[r2SCAN meta-GGA] ScAgHfS4 (Imma, orthorhombic): direction-averaged hole mass m_h (harmonic mean) = 0.412 m0
[DFT-LDA] Pb3ZnS3Se (P3m1): direction-averaged hole mass m_h (harmonic mean) = 0.546 m0